First-principles data

harmonic transition-state theory on rev-vdW-DF2 gives the reaction CH2C(CH2)CO* → CH2CCH2* + CO* on Ru(10-11) (remark: this method missed its lab check on barriers) a lg(k_fwd/s⁻¹) at 200 °C of 8.6, a lg(k_fwd/s⁻¹) at 300 °C of 9.6, a lg(k_fwd/s⁻¹) at 400 °C of 10.2 and a log10(k_rev/s⁻¹) at 300 °C, per site at unit coverages of 1.8.
r2SCAN+rVV10 predicts that one Xe atom in amorphous organosilica (SiCOH) with a quarter of its siloxane linkages replaced by Si-CH2-Si (represented by Si32C16O48H32) (lowest-energy interstitial site of one cell, centre 2.72 Å from the nearest pristine host atom, shortest contact with the host Xe···H 2.89 Å) (remark: not checked against measurements; the glass is a bond-switching model) has an insertion energy (from the gas phase, negative when bound) of -0.20 eV and a ZPE term in the dissolution energy of 0.01 eV.
r2SCAN+rVV10 on rescaled r2SCAN geometries gives interstitial P in Ir [Fm-3m] (under 1 bar each of PH3 and H2, if no compound forms) (remark: not checked against measurements; the small cell strains the interstitial, raising its energy) a common logarithm of the equilibrium P-to-host atom ratio in solid solution at 100 °C of -42.9, a common logarithm of the equilibrium P-to-host atom ratio in solid solution at 400 °C of -23.7 and a common logarithm of the equilibrium P-to-host atom ratio in solid solution at 800 °C of -14.6.
PBEsol ΔSCF on r2SCAN+rVV10 geometries predicts that a C atom (bonded to 3 H and F) of intact adsorbed CH3F on amorphous Al2O3 surface at a coverage of 7.2 OH per nm² (adsorption density 0.90 nm⁻²) (remark: not checked against measurements; one small patch, and a learned potential made the glass; the surface is metastable, as it has a lower form; less sure, as electrons probably drifted into a level that the hole pulls down) has a shift in C 1s binding energy from that of C bonded to 3 H and F in CH3F vapor of -0.51 eV.
ωB97X-D3(BJ) gives the gas-phase reaction CH3C(O)OH + SiH(NH2)3 → H2 + Si(NH2)3(OC(O)(CH3)) (second reactant: a molecular model of a hydride on nitride; surface modeled: silicon nitride) a reaction entropy change ΔS at 298 K and a pressure of 1 bar of -58.8 J/(mol K) and a vibrational zero-point term in ΔrH of -19.0 kJ/mol.
one-shot HSE06 on r2SCAN+rVV10 orbitals and geometries predicts that a free-standing (011) slab of monoclinic (P21/c) Hf0.5Zr0.5O2 with 8 cation layers (Hf planes alternating with Zr planes, H2O coverage: 3 per 38 Å² cell on each face) (remark: not checked against measurements) has a relative energy (references: bulk monoclinic P21/c and free H2O, 0 K) of -40.1 meV per cation.
r2SCAN ΔSCF on r2SCAN+rVV10 geometries predicts that a C atom (in C6H6N; bonded to N and 2 C) of the adsorbed product of the step OH* + aniline → NHPh* + H2O on hydroxylated α-cristobalite SiO2(101) (single silanols, 4.9 OH/nm²) (adsorption density 0.61 nm⁻²) (remark: not checked against measurements; the product may have lower forms) has a shift in carbon 1s binding energy from that of carbon bonded to nitrogen and 2 carbon atoms in aniline vapour of 0.08 eV, an initial-state part of the C 1s shift (relative to C bonded to N and 2 C in gaseous aniline) of 0.87 eV and a final-state (screening) part of the C 1s shift (relative to C bonded to N and 2 C in gaseous aniline) of -0.79 eV.
PBEsol on HSE06 geometries predicts that interstitial F next to interstitial F in bixbyite In2O3 [Ia-3] (charge -1, spin 1/2, about C1 symmetry, nucleus: F with 2 In at 2.12 to 2.16 Å and 1 O at 2.31 Å, part of the defect, 2.31 Å from the atom with the most spin) has a Voronoi spin population of the atom of 0.081 electrons.
ωB97M-V with measured sublimation enthalpies gives the reaction Rh(CH2CHCH2)3(g) + 9/2 N2H4(g) → Rh(s) + 9 HCN(g) + 12 H2(g) (remark: this method missed its lab check) a reaction enthalpy at 298 K of 6.10 eV.
ωB97M-V//ωB97X-D3(BJ) gives the gas-phase ion-pair formation e⁻ + Si(CH2tBu)Cl3 → Si(CH2tBu)Cl2⁺ + Cl⁻ + e⁻ (remark: not checked against measurements) a thermodynamic threshold energy at 0 K of 7.97 eV.
r2SCAN+rVV10 gives Ti(OiPr)4 adsorbed on bare TiN(100) (molecular adsorption, coverage 0.56 nm⁻²) a Bader net charge on the adsorbed molecule or its fragments of -0.84 e and an adsorption-induced work function change of -0.47 eV.
optB88-vdW//rev-vdW-DF2 predicts that the splitting of Mo(CO)3* into Mo(CO)2* and CO* on the tetragonal MoSi2(112) surface with silicon as the outermost layer (remark: this method puts whole depositions too far uphill) has a reaction energy relative to isolated adsorbed species, without coadsorbate interactions of 0.50 eV.